Calculated properties

Compound  Symmetry  Case  Method  Result  experiment
C₄NNb₅  C2/m  -  r2SCAN meta-GGA  heat of formation -0.75 eV per atom  -
ordered Mg₀.₈Cd₀.₂S(100)  I4̄m2  -  r2SCAN meta-GGA  ionization potential 6.32 eV  -
Al₃B₈Nb  P6/mmm  -  r2SCAN meta-GGA  Allen–Dynes logarithmic average frequency 42.1 meV; λ_L (clean limit, r2SCAN) 42 nm; coherence length ξ of the defect-free superconductor calculated with the r2SCAN functional 216 nm; relative width of the superconducting gap distribution on the Fermi surface (r2SCAN functional) 35 %; r2SCAN-calculated λ × mean-squared phonon energy 1637 meV²  -
B₂₂P₃S₄  R3̄m  -  r2SCAN meta-GGA  bulk modulus B 71 GPa  -
Ca₂Ni  Pnma  -  r2SCAN meta-GGA  r.m.s. velocity on the Fermi surface 3.45 10⁵ m/s; a-axis plasma frequency 2.81 eV; Drude plasma frequency for E ∥ b 2.51 eV; ħω_p,c 2.70 eV  -
NOsRe₃  P6₃mc  -  DFT (PBEsol)  density ρ 20.32 g/cm3; energy above the convex hull of competing phases 12 meV/atom; total DOS at the Fermi energy 0.38 per eV per atom  -
CsF₆Ta  R3̄  -  r2SCAN meta-GGA  net magnetization 0.00 μB/atom  -
beta-Sn  I41/amd  (001) surface  r2SCAN meta-GGA  surface energy per unit area 0.48 J/m²  Sn (I41/amd): mean surface energy = 0.685 J/m² (in Sn vapour, wire stretching)
Cu₃Mg₂Zn  R3̄m  spin-orbit: if heavy  r2SCAN meta-GGA  ρ(300 K) for 8 nm × 8 nm wire (r2SCAN, SOC-corrected where applicable) 13.5 uOhm cm  -
Br₂CdSb₂  R3̄m  -  r²SCAN+D4  shear modulus μ 10 GPa; tensile modulus 26 GPa  -
PbSc2O2  I4/mmm  (102) surface  r2SCAN meta-GGA  work function 3.24 eV  -
AlCo₂Pr₂(201̄)  C2/c  -  r2SCAN meta-GGA  work function 3.18 eV  -
Ti3Al  P63/mmc  (30-31) surface  r2SCAN meta-GGA  surface energy per unit area 2.19 J/m²  -
KNaTa2O6  Fm-3m  -  r2SCAN meta-GGA  bulk modulus B 211 GPa  -
C₄CaW₄  I4/m  spin-orbit: if heavy  the bands' velocities (r²SCAN, with PBEsol's spin-orbit correction)  plasma frequency (r2SCAN, with any SOC correction) 3.15 eV  -
As₂Ga₄S₃  Cmc2₁  -  r²SCAN+rVV10  density ρ 4.31 g/cm3; energy above the convex hull of competing phases 22 meV/atom; cohesive energy per atom 3.68 eV per atom  -